{"compound": "a free-standing (0001) film of 7 cation layers cut from wurtzite (P63mc) GaN", "system": "2×2 cell, with 3 × (OH⁻ added on the positive face and H⁺ added on the negative face) per 35 Å² cell", "method": "r2SCAN+rVV10", "remark": "not checked against measurements; sensitive to the arrangement of H; the k-mesh can miss a band edge", "electron affinity E_vac − E_C (bulk E_C, surface with positive bound polarization charge) [eV]": 2.90, "electron affinity (EA) based on the bulk conduction band edge, on the face with negative polarisation charge [eV]": 1.94}
{"compound": "unsupported 8-cation-layer Hf₀.₅Zr₀.₅O₂ (110) slab cleaved from the monoclinic P21/c phase", "system": "layered Hf/Zr ordering, 1 adsorbed HCl per face, 38 Å² surface cell", "method": "r2SCAN+rVV10", "remark": "not checked against measurements; sensitive to the arrangement of H; the k-mesh can miss a band edge", "electron affinity (E_vac − bulk E_C), higher-E_vac face [eV]": 3.89, "EA (bulk band edge, lower-vacuum-level surface) [eV]": 3.76}
{"compound": "isolated slab with 8 metal-atom layers built from bulk P42/nmc ZrO₂ in the (100) orientation", "system": "indices w.r.t. 3.6×3.6×5.2 Å cell, 2×1 in-plane repeat, clean", "method": "one-shot HSE06 on r2SCAN+rVV10 orbitals and geometries", "remark": "not checked against measurements; it may have no barrier to the lower form; only metastable; the k-mesh can miss a band edge", "electron affinity (E_vac − bulk E_C), higher-E_vac face [eV]": 3.29, "EA (bulk band edge, lower-vacuum-level surface) [eV]": 1.95}